{"formula": "titanium-doped ZrO2 in the polar Pca2_1 phase, Ti on 6.25% of cation sites", "case": "epitaxially strained to the (001) plane of the polar phase at +2% biaxial strain, in its own lowest-energy orientation, single Zr30Ti2O64 SQS", "xc": "PBEsol", "remark": "not checked against measurements", "energy relative to the polar Pca21 film [meV per formula unit]": -10.0}
{"formula": "amorphous InGaZnO4 of low density (4.75 g/cm³)", "case": "Zn atom (bonded to 5 O; to 4 O without the defect; 2.60 Å from the defect) at interstitial H (charge -1; as a hydroxyl; nearest metals Zn at 2.6 Å, Zn at 2.6 Å, In at 2.7 Å, Ga at 2.8 Å and Ga at 3.1 Å)", "xc": "LAK on r²SCAN geometries", "remark": "such values missed their lab check; a learned potential made the glass; metals trap two of the electrons, and in HSE06 such forms are almost never as stable as charge +1", "quadrupole coupling C_Q of ⁶⁷Zn [MHz]": 22.1}